[optB88-vdW on rev-vdW-DF2 geometries] bare Pt(111), ordered monolayer of the thiol C18H38S (R-SH → RS* + ½ H2, R = octadecyl), 4.28 molecules per nm², 2 per cell (remark: not checked against measurements; noisy by about 0.05 eV): surface work function prior to functionalisation = 6.00 eV
[optB88-vdW on rev-vdW-DF2 geometries] bare W(110), ordered monolayer of the phosphonic acid C2H7O3P (R-PO(OH)2 → RPO3H* + ½ H2, R = ethyl), 4.72 molecules per nm², 1 per cell (remark: not checked against measurements; noisy by about 0.05 eV): surface work function prior to functionalisation = 5.07 eV
[r2SCAN+rVV10 on rev-vdW-DF2 geometries] bare Cu(100) substrate, ordered monolayer of the thiol C6H6S (R-SH → RS* + ½ H2, R = phenyl), 2-molecule cell, 3.94 molecules/nm² (remark: not checked against measurements): surface work function prior to functionalisation = 4.67 eV
[rev-vdW-DF2] bare Ta(110), ordered monolayer of the carboxylic acid C9H18O2 (R-COOH → RCOO* + ½ H2, R = octyl), 4.35 molecules per nm², 1 per cell (remark: not checked against measurements): surface work function prior to functionalisation = 5.03 eV
[optB88-vdW on rev-vdW-DF2 geometries] bare Co(0001) substrate, ordered monolayer of the amine C18H39N (R-NH2 → RNH2*, R = octadecyl), 2-molecule cell, 5.44 molecules/nm² (remark: not checked against measurements; noisy by about 0.05 eV): surface work function prior to functionalisation = 5.24 eV
[r2SCAN+rVV10 on rev-vdW-DF2 geometries] bare Au(111) substrate, ordered monolayer of the thiol C8H18S (R-SH → RS* + ½ H2, R = octyl), 1-molecule cell, 4.58 molecules/nm² (remark: not checked against measurements; without the herringbone reconstruction): surface work function prior to functionalisation = 5.25 eV
[optB88-vdW on rev-vdW-DF2 geometries] bare Mo(110) substrate, ordered monolayer of the phosphonic acid C8H19O3P (R-PO(OH)2 → RPO3* + H2, R = octyl), 2-molecule cell, 4.09 molecules/nm² (remark: not checked against measurements; noisy by about 0.05 eV): surface work function prior to functionalisation = 4.85 eV
[optB88-vdW on rev-vdW-DF2 geometries] unfunctionalized TiN(100), ordered monolayer of the phosphonic acid C12H27O3P (R-PO(OH)2 → RPO3* + H2, R = dodecyl), 1-molecule cell, 3.74 molecules/nm² (remark: not checked against measurements; noisy by about 0.05 eV): surface work function prior to functionalisation = 3.20 eV
[optB88-vdW on rev-vdW-DF2 geometries] bare Ir(111), ordered monolayer of the phosphonic acid C8H19O3P (R-PO(OH)2 → RPO3H* + ½ H2, R = octyl), 3.93 molecules per nm², 1 per cell (remark: not checked against measurements; noisy by about 0.05 eV): surface work function prior to functionalisation = 5.77 eV
[optB88-vdW on rev-vdW-DF2 geometries] bare Ru(0001) substrate, ordered monolayer of the alkyne C20H38 (R-C≡CH → RCC* + ½ H2, R = octadecyl), 2-molecule cell, 4.54 molecules/nm² (remark: not checked against measurements; noisy by about 0.05 eV): surface work function prior to functionalisation = 5.32 eV
[optB88-vdW on rev-vdW-DF2 geometries] bare Rh(111) substrate, ordered monolayer of the thiol C12H26S (R-SH → RS* + ½ H2, R = dodecyl), 1-molecule cell, 5.36 molecules/nm² (remark: not checked against measurements; noisy by about 0.05 eV): surface work function prior to functionalisation = 5.47 eV
[BEEF-vdW on rev-vdW-DF2 geometries] bare Ag(111), ordered monolayer of the thiol C4H10S (R-SH → RS* + ½ H2, R = butyl), 5.56 molecules per nm², 2 per cell (remark: not checked against measurements): surface work function prior to functionalisation = 4.65 eV